First-principles data

crystal, space group, functional, result
Pmmn RuB2(110) grown on I-42d AgAlSe2(110), -, r²SCAN+rVV10, shortest interatomic distance across the interface 2.18 angstrom; interface dipole Δ 0.577 eV
F-43m SiC(111)B grown on R3m MoS2(0001), -, r²SCAN+rVV10, work of separation (WoS) 0.632 J m-2; shortest interatomic distance across the interface 2.27 angstrom; interface dipole Δ 0.274 eV
film of I4/mmm Ba2SnO4(001) on Pm-3m BaSnO3(100), -, r²SCAN+rVV10 with HSE06 band edges, valence band offset E_v(Ba2SnO4) − E_v(BaSnO3) 0.0979 eV; conduction band offset E_c(Ba2SnO4) − E_c(BaSnO3) 1.94 eV
Cmcm VB(111) grown on Fm-3m CaF2(111), -, r²SCAN+rVV10, shortest interatomic distance across the interface 2.01 angstrom; interface dipole Δ 1.44 eV
IrPt2, No. 63, r2SCAN meta-GGA, enthalpy of formation 0.08 eV atom⁻¹
P6_3/mmc Sr(10-11) grown on Fm-3m LaS(100), -, r²SCAN+rVV10, work of separation (WoS) 0.910 J m-2; shortest interatomic distance across the interface 2.92 angstrom; Φ(Sr) − Φ(LaS) 0.553 eV
Pm-3m ScPd3(100) on Cmce Bi2TeO6(010), -, r²SCAN+rVV10, shortest interatomic distance across the interface 2.08 angstrom; interface dipole Δ -0.964 eV
"Pm-3m PdCu3(111) grown on Fm-3m Cu(111), lattice match 4", -, r²SCAN+rVV10, work of separation (WoS) 3.30 J m-2; shortest interatomic distance across the interface 2.34 angstrom; Φ(PdCu3) − Φ(Cu) -0.0629 eV
Cu(001) on YVO4(110) (zircon structure), -, r²SCAN+rVV10 with HSE06 band edges, Schottky barrier to the conduction band 0.348 eV
Pm-3m ScPt3(110) grown on P2_1/m PbTi3O7(100), -, r²SCAN+rVV10, shortest interatomic distance across the interface 1.96 angstrom; interface dipole Δ 0.621 eV
CoAl in contact with AlSb(001), -, r2SCAN meta-GGA, interfacial energy 1.07 J m-2
"Fm-3m KCl(100) grown on Fm-3m PbSe(100), lattice match 2", -, r²SCAN+rVV10, work of separation (WoS) 0.255 J m-2; shortest interatomic distance across the interface 3.21 angstrom; interface dipole Δ -0.321 eV